Computed values

DFT-r2SCAN run on Si vacancy near the interface of SiO2 on the (0001) and (000-1) faces of 4H-SiC, 6.4 Å from the SiO2/4H-SiC(000-1) interface (C face, interface 2), on the SiC side, site bonded to 4 C (remark: one site in one model; shallow levels aren't counted; the defect moves or rebonds away from this site) finished: stable charge with the Fermi level at the VBM of 4H-SiC = 2 e, stable charge with the Fermi level at the CBM of 4H-SiC = -3 e